When S-site As (As(S)) in NbS4 in C2/c, monoclinic (at (0.25, 0.44, 0.56), Wyckoff 8f, defect E_form minimized over allowed chemical potentials) is calculated with r²SCAN+rVV10 with HSE06 band edges, the ΔHf (EF = E_VBM + Eg/2) is 1.30 eV. When a Ge vacancy (V(Ge)) in ZnBeGe2N4 in I-4, tetragonal (Wyckoff position 2d (0, 0.5, 0.75), chemical potentials set by the host's decomposition products) is calculated with r²SCAN with HSE06 band edges (remark: further charges may be stable), the ΔHf (EF = E_VBM + Eg/2) is 7.17 eV. When Se-site S (S(Se)) in gallium(II) selenide in C2/m, monoclinic (4i site, fractional coordinates 0.34, 0, 0.32, growth regime where this defect forms most readily) is calculated with r²SCAN+rVV10 with HSE06 band edges, the ΔHf (EF = E_VBM + Eg/2) is 0.09 eV. We ran r²SCAN with HSE06 band edges on H in an interstitial position (H(i)) in K4Na2Si6O15 in C2/c, monoclinic (at the chemical potential limit most favorable to the defect) and found that its ΔHf (EF = E_VBM + Eg/2) is 0.62 eV. When a Sr interstitial (Sr(i)) in Sr3BiN in Pm-3m, cubic (at the chemical potential limit most favorable to the defect) is calculated with r²SCAN+rVV10 with HSE06 band edges (remark: further charges may be stable), the ΔHf (EF = E_VBM + Eg/2) is 2.69 eV. We ran r²SCAN with HSE06 band edges on Te-site O (O(Te)) in RuAsTe in P21/c, monoclinic (at the chemical potential limit most favorable to the defect) (remark: further charges may be stable) and found that its ΔHf (EF = E_VBM + Eg/2) is 2.31 eV. When Sn on In's site in InBr3 in R-3 (in the growth that favours it most) is calculated with r²SCAN+rVV10 with HSE06 band edges, the ΔHf (EF = E_VBM + Eg/2) is 0.66 eV. We ran r²SCAN with HSE06 band edges on an Ag vacancy (V(Ag)) in alpha-silver gallium oxide in R-3m, rhombohedral (at the chemical potentials of the host's decomposition phases) and found that its ΔHf (EF = E_VBM + Eg/2) is 1.23 eV.